DFT results

Formula  Symmetry  Case  Functional  Cell volume per atom [Å^3/atom]
TaCoNiAl  P3m1  3/3 superlattice  GGA-PBEsol  12.9